{"compound": "polar Pca2₁ phase of ZrO₂ with 3.12 cat.% Co and compensating vacancies on 1.56% of O sites", "system": "stress-free, one quasi-random Zr31CoO63 cell, lowest unconstrained path found for polarization reversal in 32 formula units", "method": "r2SCAN+rVV10", "remark": "not checked against measurements", "energy barrier for polarization reversal [meV per formula unit]": 28.3}